Simulation summary

Within HSE06 on r²SCAN geometries, an O atom (bonded to 2 In and 1 Ga; 2.73 Å from the defect) at an O vacancy (charge +2; the missing O was bonded to 1 In and 3 Ga; nearest metals In at 2.0 Å, Ga at 2.3 Å, Ga at 2.5 Å, Ga at 2.6 Å and Ga at 2.9 Å) in amorphous In-Ga oxide (In:Ga = 1:1) (remark: such values missed their lab check; a learned potential made the glass; the sign means little, as η is near 1) is found to have a C_Q(¹⁷O) of 4.80 MHz.

Within LAK on r²SCAN geometries, an In atom (bonded to 6 O; 2.81 Å from the defect) at an O vacancy holding two H (charge +2; as one H on metal and a hydroxyl; the missing O was bonded to 3 In and 1 Zn; nearest metals In at 2.1 Å, In at 2.1 Å, In at 2.6 Å, Zn at 2.7 Å and Ga at 3.2 Å) in a-InGaZnO4 obtained at a quenching rate of 3 K ps⁻¹ (remark: such values missed their lab check, which had only other elements; a learned potential made the glass) is found to have a ¹¹⁵In quadrupolar coupling constant C_Q of 166 MHz.

An oxygen atom occupying a nitrogen lattice site (ON) in beta-silicon nitride (on the N site with 3 Si neighbours at a mean 1.73 Å, net spin 1 μB at charge 0 and 0 μB at charge -1) was studied in DFT-HSE06 (remark: one charge is never the lowest (negative U); such energies were too low in their lab check), where its vertical PL energy, conduction band electron captured by the defect at q = 0 equals 0.74 eV, its vertical optical transition energy for electron ionization at q = -1 equals 3.28 eV, its vertical photoluminescence energy for hole capture at charge -1 equals 2.49 eV and its E_opt (vertical), hole photoionization to the valence band from charge 0 equals 5.03 eV.

Within DD-PBE0, an interstitially incorporated N2 molecule in amorphous indium-zinc oxide (In:Zn molar ratio of 1:3) (at a site beside a void where it rests at charge 0 as an N2 molecule, with N bonded to no metal, and N bonded to no metal, Fermi level at the conduction band minimum, against N2 gas) (remark: a learned potential made the glass; not checked against measurements; without dispersion; one site in one model) is found to have an energy required to form the defect in charge state 0 of 1.97 eV.

Within ωB97M(2) with measured sublimation enthalpies, the reaction Ta(CH3)3Cl2(g) + H2(g) → Ta(s) + 3 CH3(g) + 2 HCl(g) (remark: the same calculation in ωB97M-V missed its lab check) is found to have a change in enthalpy on reaction, ΔH, at 298 K of 6.21 eV.

An ordered monolayer of the phosphonic acid C4H11O3P (R-PO(OH)2 → RPO3* + H2, R = butyl) on bare Co(0001) (3.81 molecules per nm², 1 per cell) was studied in rev-vdW-DF2 (remark: this kind of calculation missed its lab check; such tilts were far too large), where its polar angle of the tail axis measured from the substrate normal equals 50 °.

Within LAK + Landauer transport, the fcc Ir(001) / 6.8 C atoms per nm² / fcc Ir(001) junction (listed from the bottom up, close-packed rows parallel) (remark: the same calculation in r2SCAN missed its lab check on sharp joins of pure metals; an idealized interface) is found to have an areal resistance of 0.271 fΩ m², an average probability of electron reflection of 35.0 % and an area-normalised Landauer conductance, G/A of 1.289 ×10¹⁵ S/m².

Within DFT-r2SCAN, interstitial hydrogen close to the interface of a HfO2/SiO2 bilayer on (001)-oriented Si0.75Ge0.25 biaxially strained to the Si lattice constant (6.6 Å into the Si0.75Ge0.25 from interface 4, the lower (001) face of Si0.75Ge0.25 against SiO2, bonded to 2 Si at charge +1, bonded to 1 Si at charge -1) (remark: one site in one model; a metastable level in HSE06; the same calculation in HSE06 missed its lab check) is found to have a Fermi level position above the Si0.75Ge0.25 VBM where the stable charge state changes between +1 and 0 of 0.42 eV and a Fermi level position above the Si0.75Ge0.25 VBM where the stable charge state changes between 0 and -1 of 0.17 eV.

Within r²SCAN+rVV10, the reaction Ru(tmm)(CO)3 → Ru(tmm)(CO)2* + CO (Ru(tmm)(CO)3 = tricarbonyl(trimethylenemethane)ruthenium) at a full inhibitor layer of (dimethylamino)trimethylsilane (bound by SiMe3(NMe2) + H* → SiC3H9* + C2H7N; 2.7 per nm²) on amorphous MoO3 with 4.1 OH per nm² (a model of molybdenum's native oxide) (1.46 nm² cell) (remark: one patch of a glass that a learned potential made) is found to have a Ru–O distance of the forming or breaking bond in the activated complex of 2.82 Å and a Ru–C distance of the forming or breaking bond in the activated complex of 2.99 Å.

A surface Cu atom (bonded to 9 Cu, and to O of the adsorbate; 0.1 Å above the adsorbate-free surface's top heavy atom) beside intact adsorbed H2O2 on bare Cu(111) (coverage 1.14 per nm²) was studied in RPBE ΔSCF on r²SCAN+rVV10 geometries (remark: at best metastable, as a reacted form is lower), where its Cu 2p3/2 core-level binding energy (CLBE, Fermi-level reference, aligned to one measured peak) equals 932.46 eV and its Cu 2p3/2 core-level shift with respect to the substrate line equals -0.35 eV.

H2 adsorbed on a full inhibitor layer of ethanol (bound by EtOH → C2H5O* + ½ H2; 5.9 per nm²) on Mo(110) (clean surface) (1.54 nm² cell, gas at 10 Pa) was studied in transition-state theory on r²SCAN+rVV10 (remark: this method missed its lab check on layers' densities and losses; the reference surface relaxed to a lower form), where its log₁₀ of the equilibrium fractional surface coverage of the undissociated molecule at 250 °C, reactions excluded equals -6.9.

Within HSE06 on r²SCAN+rVV10 geometries, polar orthorhombic (Pca21) HfO2 with Ca on 3.12% of the cation sites and compensating vacancies on 1.56% of the O sites ((001) film at +1% biaxial strain, one quasi-random Hf31CaO63 cell) (remark: not checked against measurements) is found to have a theoretical bandgap (counting any defect levels) of 5.2 eV.

Within r²SCAN+rVV10, the reaction [C2H5S]* + MoCl5 → Cl* + [C2H5S]MoCl4 at a full inhibitor layer of ethanethiol (bound by EtSH + OH* → C2H5S* + H2O; 4.5 per nm²) on amorphous Al2O3 with 7.2 OH per nm² (1.11 nm² cell) (remark: not checked against measurements; one patch of a glass that a learned potential made; the slab has a lower form) is found to have a final-state energy with products adsorbed, relative to reactants at infinite separation of -1.21 eV and a reaction energy from the separated reactants to the separated products of -0.83 eV.

Within transition-state theory on optB88-vdW//r²SCAN+rVV10, the reaction O-H* + HfCl4 → O-HfCl3* + HCl at a full inhibitor layer of trimethoxy(propyl)silane (bound by Si(nPr)(OMe)3 + H* → SiC5H13O2* + CH4O; 1.6 per nm²), less one molecule per cell, on amorphous Ta2O5 with 4.7 OH per nm² (1.27 nm² cell, gas at 10 Pa) (remark: not checked against measurements; one patch of a glass that a learned potential made; the slab has a lower form; with estimated vibrations) is found to have a log10(r_net / s⁻¹) per site at 150 °C, competing reactions neglected of 4.2, a log10(r_net / s⁻¹) per site at 250 °C, competing reactions neglected of 4.1 and a log10(r_net / s⁻¹) per site at 350 °C, competing reactions neglected of 4.1.

Within transition-state theory on HSE06-D3(BJ)//r²SCAN+rVV10, the reaction [CHO2]* + Ru(tmm)(CO)3 → [CHO2]Ru(tmm)(CO)2* + CO (Ru(tmm)(CO)3 = tricarbonyl(trimethylenemethane)ruthenium) at a full inhibitor layer of HCOOH (bound by HCOOH + OH* → CHO2* + H2O; 1.4 per nm²), less one molecule per cell, on methylated a-SiO2 representing SiOCH, with surface densities of 2.8 nm⁻² for Si-CH3 and 1.4 nm⁻² for OH (1.45 nm² cell, gas at 10 Pa) (remark: not checked against measurements; from a constrained structure, not a true saddle; one patch of a glass that a learned potential made; the slab may have a lower form; with estimated vibrations) is found to have a log10(r_net / s⁻¹) per site at 150 °C, competing reactions neglected of -17.9, a log10(r_net / s⁻¹) per site at 250 °C, competing reactions neglected of -14.6 and a log10(r_net / s⁻¹) per site at 350 °C, competing reactions neglected of -12.3.

Within r²SCAN+rVV10, monoclinic (P21/c) ZrO2 with Y on 6.25% of the cation sites and compensating vacancies on 1.56% of the O sites (clamped to the polar phase's (001) plane at 0% biaxial strain, in its own lowest orientation, one quasi-random Zr30Y2O63 cell) is found to have an effective coordination number of Y of 6.8, a mean interatomic distance from Y to its bonded neighbors of 2.267 Å, an effective coordination number of Zr of 6.6, a mean interatomic distance from Zr to its bonded neighbors of 2.137 Å, an effective coordination number of O of 3.4 and a mean interatomic distance from O to its bonded neighbors of 2.142 Å.

gaseous PBr2⁺ (singlet, cation of: phosphorus dibromide) was studied in ωB97X-D3(BJ), where its harmonic frequency 1 of 3 (lowest to highest) equals 158 1/cm, its harmonic frequency 2 of 3 (lowest to highest) equals 496 1/cm and its harmonic frequency 3 of 3 (lowest to highest) equals 536 1/cm.

the gas-phase reaction Hf(OH)(OMe)3 → Hf(OMe)3 + OH was studied in a collision-limit estimate on CCSD(T)//PBE0-D3(BJ) (remark: not checked against measurements), where its maximum possible log10 k∞ at 200 °C, k∞ in s⁻¹ equals -41.3, its maximum possible log10 k∞ at 300 °C, k∞ in s⁻¹ equals -30.9 and its maximum possible log10 k∞ at 400 °C, k∞ in s⁻¹ equals -23.5.

Within B3LYP-D4/C-PCM with no outer waters, aqueous [Ru(NH3)3(H2O)3]³⁺ (octahedral, doublet) is found to have a distance from the most positive H to its bonded O atom of 0.974 Å, a zero-point energy correction of 515.1 kJ mol⁻¹ and a CN(Ru) of 6.

Within r²SCAN+rVV10, the reaction Ru(EtCp)2 → Ru(EtCp)* + EtCp* (Ru(EtCp)2 = bis(ethylcyclopentadienyl)ruthenium) at a full inhibitor layer of bis(dimethylamino)dimethylsilane (bound by SiMe2(NMe2)2 → SiC4H12N* + C2H6N*; 1.3 per nm²) on W(110) (clean surface) (1.48 nm² cell) (remark: not checked against measurements; from a constrained structure, not a true saddle; the inhibitors move aside, over an unknown barrier) is found to have an apparent activation energy relative to the separated reactants of 1.89 eV, a barrier height measured from the adsorbed state of 2.65 eV and a shift of the transition-state energy by the inhibitor, inhibited less uninhibited surface, each at its best site of 5.30 eV.

The reaction Cl* + H* → HCl(g) (recombinative desorption; both atoms leave one Ge atom) with both atoms from the first of two neighbouring top atoms that aren't dimerised (GeH-Cl and GeH-H) on otherwise H-passivated Ge(001) 2×1 strained −3.0% in plane (2.41 nm² cell) was studied in transition-state theory on ωB97M-V//r²SCAN+rVV10 with a CCSD(T) cluster correction (remark: r2SCAN+rVV10 missed its lab check on barriers), where its log₁₀ of the first-order rate constant for barrier crossing at 300 °C, in s⁻¹ equals -4.3, its log₁₀ of the first-order rate constant for barrier crossing at 400 °C, in s⁻¹ equals -1.6 and its log₁₀ of the first-order rate constant for barrier crossing at 500 °C, in s⁻¹ equals 0.4.

Within B3LYP-D4/C-PCM, the first transition state in the aqueous oxidation of the Ge-Ge bond of GeH(OH)2-GeH3 (a cluster model of germanium) by HO2⁻ (3 further explicit waters, etchant at 1 mol/L, multistep oxidation; at this point: Ge-O forms) is found to have a length of the Ge–Ge bond to the leaving group of 2.433 Å, an imaginary-mode frequency νi (magnitude) of 49 1/cm, a Ge-O distance (forming bond) of 2.613 Å and a forming bond–leaving group bond angle of 83 °.

Within PBEsol ΔSCF on r²SCAN geometries, an O atom (bonded to 3 Ti at 2.21 to 2.28 Å and 2 Zr at 2.23 to 2.24 Å; 2.5 Å from the defect's centre; 1.4 Å outside the electrode's outer plane that the polarization points away from) at an O vacancy (3.8 Å into the orthorhombic Hf0.5Zr0.5O2 from the electrode's outer plane that the polarization points away from) in a stack of TiN(111)/orthorhombic Hf0.5Zr0.5O2/TiN(111) stack with 5.6 additional O atoms per nm² (remark: atoms' shifts narrowly missed their lab check; one small model of the interface; the oxide has a head-to-head domain wall; the oxide's binding energies are probably too high) is found to have an O 1s core-electron binding energy (CEBE) from the Fermi level, with one-line calibration to experiment of 531.71 eV.

A lanthanum atom occupying a titanium lattice site (LaTi) in rutile titania in #136 was studied in DD-RSH-CAM (remark: this method missed its lab check), where its highest stable charge state equals 1 e and its minimum stable charge state equals -1 e.